Calculated properties

formula & space group & case & functional & result \\
\hline
Zr2TiSnTe8 & P2/m, No. 10 & - & r2SCAN+D3(BJ) & average DOS within approximately ±0.4 eV of the Fermi level 0.376 states/eV per atom \\
Hf2TiTaN & P4/mmm, No. 123 & point defect Ta_{Ti}[0], 30-atom cell & vdW-DF & average DOS within approximately ±0.4 eV of the Fermi level 0.728 states/eV per atom \\
Pd3Tl2S2 & R-3m, No. 166 & - & HSE12 & average DOS within approximately ±0.4 eV of the Fermi level 0.352 states/eV per atom \\
Cd4FeOSe4 & I-4, No. 82 & - & GGA-PBEsol & average DOS within approximately ±0.4 eV of the Fermi level 0.315 states/eV per atom; spin polarization around the Fermi energy -93.77 %; maximum site-projected spin moment 3.205 μB \\
MnFe3N4 & I-42m, No. 121 & - & LDA & average DOS within approximately ±0.4 eV of the Fermi level 0.820 states/eV per atom \\
zirconium monotelluride & P-6m2, No. 187 & point defect In_{Zr}, 1 in 18 & HSE06 & average DOS within approximately ±0.4 eV of the Fermi level 0.201 states/eV per atom \\
Pd10SeS & P-1, No. 2 & - & LDA & average DOS within approximately ±0.4 eV of the Fermi level 0.853 states/eV per atom \\
Sr2LaRh & Cm, No. 8 & point defect La_{i}[0], 36-atom cell & r²SCAN & average DOS within approximately ±0.4 eV of the Fermi level 0.838 states/eV per atom \\